Computed values

BaPdNiGa (space group R3m) / PBEsol / elastic stiffness c13 30.28 GPa / elastic stiffness c33 91.45 GPa / elastic stiffness c44 12.57 GPa / Poisson's ratio from the Hill-averaged bulk and shear moduli 0.332 / longitudinal acoustic velocity (polycrystalline average) 3.585 km/s / polycrystalline shear wave velocity 1.798 km/s
GdPd2Ga3 (space group P6/mmm) / r2SCAN / elastic stiffness c13 84.36 GPa / elastic stiffness c33 235.5 GPa / elastic stiffness c44 57.80 GPa / maximum local spin moment 7.129 μ_B / Poisson's ratio from the Hill-averaged bulk and shear moduli 0.293 / longitudinal acoustic velocity (polycrystalline average) 4.661 km/s
Zr5Fe4Co (space group P4/mmm) / PBEsol / elastic stiffness c13 122.9 GPa / elastic stiffness c33 237.4 GPa / elastic stiffness c44 45.88 GPa / maximum local spin moment 0.529 μ_B / Poisson's ratio from the Hill-averaged bulk and shear moduli 0.352 / longitudinal acoustic velocity (polycrystalline average) 5.476 km/s
NaLiBe2As2 (space group P-3m1, no. 164) / PBEsol / elastic stiffness c13 13.55 GPa / elastic stiffness c33 45.18 GPa / elastic stiffness c44 20.44 GPa / Poisson's ratio from the Hill-averaged bulk and shear moduli 0.196 / longitudinal acoustic velocity (polycrystalline average) 5.430 km/s / polycrystalline shear wave velocity 3.339 km/s
Co4Pt3Pd (space group P4/mmm, no. 123) / PBEsol / elastic stiffness c13 178.1 GPa / elastic stiffness c33 335.6 GPa / elastic stiffness c44 148.8 GPa / maximum local spin moment 1.886 μ_B / Poisson's ratio from the Hill-averaged bulk and shear moduli 0.285
Co7Pd4Ni3 (space group P3m1, no. 156) / r2SCAN / elastic stiffness c13 127.4 GPa / elastic stiffness c33 328.1 GPa / elastic stiffness c44 47.51 GPa / maximum local spin moment 2.052 μ_B / Poisson's ratio from the Hill-averaged bulk and shear moduli 0.342
Ti2CoAl3 (space group P63/mmc) / PBEsol / elastic stiffness c13 80.95 GPa / elastic stiffness c33 269.7 GPa / elastic stiffness c44 108.2 GPa / maximum local spin moment 0.525 μ_B / Poisson's ratio from the Hill-averaged bulk and shear moduli 0.209
Cu2HgSiS4 (space group I-42m, no. 121) / r2SCAN / elastic stiffness c13 66.83 GPa / elastic stiffness c33 100.5 GPa / elastic stiffness c44 39.51 GPa / Poisson's ratio from the Hill-averaged bulk and shear moduli 0.333 / longitudinal acoustic velocity (polycrystalline average) 4.816 km/s / polycrystalline shear wave velocity 2.413 km/s
BeHg3S4 (space group I-42m) / PBEsol / elastic stiffness c13 58.87 GPa / elastic stiffness c33 85.64 GPa / elastic stiffness c44 31.02 GPa / Poisson's ratio from the Hill-averaged bulk and shear moduli 0.348 / longitudinal acoustic velocity (polycrystalline average) 3.757 km/s / polycrystalline shear wave velocity 1.812 km/s
Mg2AgInS4 (space group I-42m, no. 121) / PBEsol / elastic stiffness c13 52.97 GPa / elastic stiffness c33 68.94 GPa / elastic stiffness c44 24.39 GPa / Poisson's ratio from the Hill-averaged bulk and shear moduli 0.372
Ta3In (space group P4/mmm, no. 123) / PBEsol / elastic stiffness c13 126.6 GPa / elastic stiffness c33 216.5 GPa / elastic stiffness c44 103.5 GPa / Poisson's ratio from the Hill-averaged bulk and shear moduli 0.295 / longitudinal acoustic velocity (polycrystalline average) 4.311 km/s / polycrystalline shear wave velocity 2.322 km/s
AuGa5Te8 (space group P-42m, no. 111) / PBEsol / elastic stiffness c13 24.71 GPa / elastic stiffness c33 48.71 GPa / elastic stiffness c44 21.02 GPa / Poisson's ratio from the Hill-averaged bulk and shear moduli 0.279